Simulation summary

## nickel monosilicide (Pmmn), Ge_Si, 1 in 16
DFT (LDA) results
D(E) averaged from about 0.4 eV below to about 0.4 eV above EF: 0.295 states/eV per atom

## fluorite-type cobalt disilicide (Fm3̄m)
DFT-PBEsol results
D(E) averaged from about 0.4 eV below to about 0.4 eV above EF: 0.367 states/eV per atom

## ZrTiCoSi2 (I-4m2)
DFT-PBE results
D(E) averaged from about 0.4 eV below to about 0.4 eV above EF: 0.823 states/eV per atom
spin polarization P close to the Fermi level: 23.81 %
largest on-site spin moment: 0.688 μ_B

## rhodplumsite (Rh₃Pb₂S₂)
DFT (r2SCAN) results
D(E) averaged from about 0.4 eV below to about 0.4 eV above EF: 0.493 states/eV per atom

## NbSSe (P3m1)
DFT-PBE results
remark: doubtful
D(E) averaged from about 0.4 eV below to about 0.4 eV above EF: 0.702 states/eV per atom

## cattierite (cobalt disulfide)
DFT-PBEsol results
D(E) averaged from about 0.4 eV below to about 0.4 eV above EF: 0.577 states/eV per atom
spin polarization P close to the Fermi level: 22.81 %
largest on-site spin moment: 0.701 μ_B
experiment: ordered moment 0.882 μB (pyrite type, single crystal, for Co, 20 K, unpolarised neutron diffraction)

## TiSnSe₄, 2D slab
RPBE+SOC results
D(E) averaged from about 0.4 eV below to about 0.4 eV above EF: 0.279 states/eV per atom

## B2 AuZn, Ag_Zn, 1 in 16
DFT-PBE results
D(E) averaged from about 0.4 eV below to about 0.4 eV above EF: 0.247 states/eV per atom

## SnGe (P6₃mc)
DFT-PBEsol results
D(E) averaged from about 0.4 eV below to about 0.4 eV above EF: 0.085 states/eV per atom
highest Γ-point phonon frequency of the simulation cell: 233.4 1/cm

## GST124 (R3̄m), Sn_Sb, 1 in 8
DFT-PBEsol results
D(E) averaged from about 0.4 eV below to about 0.4 eV above EF: 0.420 states/eV per atom

## GeSi₄C (P3m1), neutral V_Ge, 24-atom cell
revPBE results
D(E) averaged from about 0.4 eV below to about 0.4 eV above EF: 0.202 states/eV per atom

## AlIn₃ (Pm3̄m)
DFT (LDA) results
D(E) averaged from about 0.4 eV below to about 0.4 eV above EF: 0.457 states/eV per atom

## K₂LaScNb₄O₁₂ (I4/mmm)
DFT (r2SCAN) results
D(E) averaged from about 0.4 eV below to about 0.4 eV above EF: 0.396 states/eV per atom

## fcc titanium, neutral Bᵢ, 27-atom cell
DFT (r2SCAN) results
D(E) averaged from about 0.4 eV below to about 0.4 eV above EF: 1.411 states/eV per atom

## B32 LiZn, Ga_Zn, 1 in 16
DFT-PBE results
D(E) averaged from about 0.4 eV below to about 0.4 eV above EF: 0.314 states/eV per atom

## Ta₄BC (P4/mcc)
r2SCAN+SOC results
D(E) averaged from about 0.4 eV below to about 0.4 eV above EF: 0.421 states/eV per atom

## Li₂Sn₅ (P4/mbm)
DFT-PBE results
remark: doubtful
D(E) averaged from about 0.4 eV below to about 0.4 eV above EF: 0.367 states/eV per atom

## TaMoS₃Se (P3m1), As_S (site 3 of 3), 1 in 12
PBE+D3(BJ) results
D(E) averaged from about 0.4 eV below to about 0.4 eV above EF: 0.379 states/eV per atom

## molybdenum ditelluride, 2D slab
RPBE results
D(E) averaged from about 0.4 eV below to about 0.4 eV above EF: 0.293 states/eV per atom

## NiCuAl (P3m1), Ge_Al, 25% Ge
TPSS results
D(E) averaged from about 0.4 eV below to about 0.4 eV above EF: 0.569 states/eV per atom

## LaB₄C₂ (Amm2)
DFT-PBE results
D(E) averaged from about 0.4 eV below to about 0.4 eV above EF: 0.199 states/eV per atom

## Nb₂WCN₂ (P3m1), S_N (next to 6 Nb), 1 in 8
DFT-PBEsol results
D(E) averaged from about 0.4 eV below to about 0.4 eV above EF: 0.148 states/eV per atom

## hexagonal close-packed platinum(101̄0) surface, 7.2 Å film
DFT-PBEsol results
remark: doubtful
D(E) averaged from about 0.4 eV below to about 0.4 eV above EF: 1.551 states/eV per atom

## Mn5Si3-type pentatantalum trisilicide, neutral V_Ta (8-fold site), 32-atom cell
DFT (r2SCAN) results
D(E) averaged from about 0.4 eV below to about 0.4 eV above EF: 0.605 states/eV per atom

## Co4HfZrSi4 (P4/mmm), Ge substituting for Si (site 2 of 2), 25% Ge
DFT (LDA) results
D(E) averaged from about 0.4 eV below to about 0.4 eV above EF: 0.623 states/eV per atom

## LuYB₈ (Pmc2₁)
DFT (LDA) results
D(E) averaged from about 0.4 eV below to about 0.4 eV above EF: 0.108 states/eV per atom

## inverse Heusler Mn₂RuSi, neutral Ru_Mn (next to 4 Mn and 4 Si), 32-atom cell
DFT-PBE results
remark: doubtful
D(E) averaged from about 0.4 eV below to about 0.4 eV above EF: 0.481 states/eV per atom
spin polarization P close to the Fermi level: 78.56 %
total magnetic moment per cell: 17.05 μ_B
largest on-site spin moment: 2.646 μ_B

## WRuSi (P31m), neutral W_Si (3-fold site), 27-atom cell
BLYP results
remark: doubtful: the average over energy may be far from the value at the Fermi level itself, and can even change the other way
D(E) averaged from about 0.4 eV below to about 0.4 eV above EF: 0.793 states/eV per atom

## GeSi₂C₂Sn (P3m1), Bi_Sn (site 2 of 2), 25% Bi
r2SCAN+SOC results
remark: doubtful
D(E) averaged from about 0.4 eV below to about 0.4 eV above EF: 0.147 states/eV per atom

## In₂Te₂S (Cm)
DFT-PBE results
D(E) averaged from about 0.4 eV below to about 0.4 eV above EF: 0.123 states/eV per atom

## Sn6Ge3Si5 (P1), Bi substituting for Sn (site 5 of 6), 1 in 12
DFT (r2SCAN) results
remark: doubtful
D(E) averaged from about 0.4 eV below to about 0.4 eV above EF: 0.143 states/eV per atom

## PtSeTe (P3m1)
rev-vdW-DF2 results
D(E) averaged from about 0.4 eV below to about 0.4 eV above EF: 0.305 states/eV per atom